DFT results

We ran rev-vdW-DF2//r2SCAN+rVV10 on SiHMe3 adsorbed on α-cristobalite SiO2(101) with 2.4 OSiMe3 and 2.4 OH per nm² (coverage 0.61 per nm², intact) (remark: not checked against measurements; distant slab atoms move, so it may depend on the cell's size; one of several forms of this termination) and found that its energy of adsorption, negative when adsorption is favorable is -0.36 eV.